Simulation summary

Task: estimate the G0W0@r2SCAN result for KLuO₂ [R-3m].
Answer: theoretical excess of the least direct gap over the band gap by G0W0, before the exciton 0.00 eV

Task: estimate the G0W0@r2SCAN result for zinc aluminate spinel [Fd-3m].
Answer: theoretical excess of the least direct gap over the band gap by G0W0, before the exciton 0.02 eV